Computed values

formula, symmetry, functional, valence spin splitting [meV], conduction spin splitting [meV], conduction spin splitting coefficient α [eV Å]
trigonal KScSnF₆, P3, r²SCAN + SOC, 4, 0.00, 0.12